Simulation summary

Compound  Symmetry  Case  Method  Result
Al4PAs3  P3m1  -  PBE  wavenumber of the lowest-lying optical phonon at the Brillouin zone centre (negative if imaginary) 59.53 1/cm
Al2AsP  R3m, No. 160  -  LDA  wavenumber of the lowest-lying optical phonon at the Brillouin zone centre (negative if imaginary) 86.41 1/cm
Al2GaSb3  P3m1, No. 156  +2.4% uniaxial strain along [0001]  PBE  wavenumber of the lowest-lying optical phonon at the Brillouin zone centre (negative if imaginary) 44.65 1/cm
IrCo3Si4  R3  -1% biaxial strain in the (0001) plane  GFN1-xTB (tight binding)  wavenumber of the lowest-lying optical phonon at the Brillouin zone centre (negative if imaginary) 124.6 1/cm
AlCo4Fe2Ge  P4/nmm, No. 129  -  PET-OMat-S (machine-learned potential)  wavenumber of the lowest-lying optical phonon at the Brillouin zone centre (negative if imaginary) 108.8 1/cm
In4P3Sb  P-43m, No. 215  +2.4% biaxial strain in the (001) plane  LDA  wavenumber of the lowest-lying optical phonon at the Brillouin zone centre (negative if imaginary) 54.62 1/cm
Al3As2P  P3m1, No. 156  at 3 GPa  PBEsol  wavenumber of the lowest-lying optical phonon at the Brillouin zone centre (negative if imaginary) 60.92 1/cm; direction-averaged optical dielectric constant 8.976
InN4ScY2  C2/m, No. 12  -2.4% uniaxial strain along [001]  PBEsol  wavenumber of the lowest-lying optical phonon at the Brillouin zone centre (negative if imaginary) 104.7 1/cm; direction-averaged optical dielectric constant 9.476